* amorphous InGaZnO4, O atom (neighbours Zn at 1.93 Å (which has 4 O), Zn at 1.97 Å (4 O), Zn at 2.10 Å (4 O), In at 2.10 Å (5 O); 2.32 Å from the defect) at an O vacancy holding one H (charge -1; as H on metal; the missing O was bonded to 1 Ga and 3 Zn; nearest metals Zn at 1.8 Å, Zn at 1.9 Å, Zn at 2.0 Å, Ga at 3.0 Å and In at 3.3 Å): HSE06 on r2SCAN geometries (remark: such values missed their lab check; a learned potential made the glass; it may ionize in a larger cell; metals trap two of the electrons, and in HSE06 such forms are almost never as stable as charge +1; the sign means little, as η is near 1) ¹⁷O quadrupole coupling C_Q (eQV_zz/h) -2.59 MHz, EFG tensor asymmetry 1